[HSE06-D3(BJ)//r²SCAN+rVV10] amorphous SiO2 surface with 1.4 free OH/nm², etch step (*O)2SiF2 + H2O(g) → (*O)SiF2(OH) + *OH (H2O breaking the Si-O back bond; once the site has reacted with 1 HF), at the Si atom initially bonded to two F (1.58, 1.58 Å) and two O (1.59, 1.60 Å), 1.60 Å bond cleaved, 1.45 nm² surface cell (remark: not checked against measurements; one patch of a glass that a learned potential made; one site of one small amorphous model; the surface is metastable, as it has a lower form): reactant adsorption energy (negative if bound) = -0.35 eV, energy change on forming the product from the separated reactants = -0.06 eV, reaction energy from separated reactants to product at the most favorable site found = -0.53 eV
[r²SCAN+rVV10 on rescaled rev-vdW-DF2 geometries] one hafnium atom incorporated on the silicon sublattice of NiSi at 2.5 Å below the Ni/Si-terminated (111) face, axes chosen so that b < a < c (remark: the same calculation in rev-vdW-DF2 missed its lab check on pure metals): ΔE_sub (Hf from Hf(s), Si to Si(s)) = 0.16 eV, segregation energy relative to the equivalent site 4.9 Å below the surface (negative if this site is favored) = -0.37 eV
[HSE06-D3(BJ)//r²SCAN+rVV10] LaF3 bulk (P-3c1), etch reaction LaF3(s) + 2 PMe3(g) → LaF3(PMe3)2(g) (remark: only r2SCAN+rVV10 has a lab check's verdict): overall reaction energy per removed atom = 2.75 eV
[B3LYP-D4/C-PCM] fourth transition state in the aqueous cleavage of the Si-O bond of SiF3-OSiH3 (a cluster model of SiO2) by water (helped by H3PO4), 3 further explicit waters, etchant at 1 mol/L, associative path; at this point: Si-O breaks: silicon–oxygen separation along the bond to the leaving group = 2.535 Å, magnitude of the imaginary vibrational frequency = 90 cm^-1